Calculated properties

## Tl4VF7 (C2/m, #12)
r²SCAN+U results
m_e*[010]: 41 mₑ

## AcRhH6 (R-3m, #166)
r²SCAN results
in-plane (ab) electron effective mass: 0.49 mₑ
electron effective mass m_e* along the c direction: 0.60 mₑ